Simulation summary

When CH$_{2}$OH adsorbed on CH$_{2}$CHCHCH$_{2}$-precovered Ru(0001) with 2.0 CH$_{2}$CHCHCH$_{2}$ per nm² (1.02 nm² cell) is calculated with optB88-vdW//rev-vdW-DF2 (remark: the same calculation in rev-vdW-DF2 missed its lab check on clean surfaces), the formation energy (gas-phase references: CH$_{4}$, H$_{2}$O, H$_{2}$) is 0.93 eV and the coverage-induced change in adsorption energy from the clean surface (positive if weaker) is 0.11 eV.

We ran HSE06 hybrid DFT on vacant O site near the junction of Al$_{2}$O$_{3}$ with the (001) surface of Si (0.5 Å into the amorphous Al2O3 from interface 2, the lower (001) face of Si against Al2O3, at a site bonded to 1 Al + 1 Si, Fermi level at the VBM of Si, against O2 molecules) (remark: one site in one model; not checked against measurements) and found that its E^f (q = 0) is 4.81 eV.

We ran r2SCAN+rVV10//rev-vdW-DF2 on NH$_{2}$ adsorbed on PF$_{3}$-precovered Ir(111) with 2.9 PF$_{3}$ per nm² (1.03 nm² cell) (remark: the same calculation in rev-vdW-DF2 missed its lab check on clean surfaces) and found that its formation energy w.r.t. NH$_{3}$(g) + H$_{2}$(g) is -0.53 eV and its coverage-induced change in adsorption energy from the clean surface (positive if weaker) is 0.07 eV.

When CH$_{3}$CHI on Rh(111) with 1.9 preadsorbed MeCp ligands per nm² (1.57 nm² cell) is calculated with optB88-vdW//rev-vdW-DF2 (remark: the same calculation in rev-vdW-DF2 missed its lab check on clean surfaces; an adsorbed state may be short-lived), the formation energy (gas-phase references: CH$_{4}$, HI, H$_{2}$) is 1.11 eV.

When Cp adsorbed on Ni-terminated δ-Ni2Si(100) (axes b < a < c) precovered with 15.3 Si per nm² (1.05 nm² cell) is calculated with rev-vdW-DF2 (remark: this method missed its lab check on clean surfaces), the formation energy w.r.t. CH$_{4}$(g) + H$_{2}$(g) is 5.22 eV and the coverage-induced change in adsorption energy from the clean surface (positive if weaker) is 0.73 eV.